Ta2V4C3 [P3m1] by PBEsol => shear modulus (Hill average) 119.8 GPa, Young's modulus (Hill average) 308.6 GPa, elastic constant C11 471.1 GPa, elastic constant C12 145.9 GPa, elastic constant C13 119.7 GPa, elastic constant C33 472.2 GPa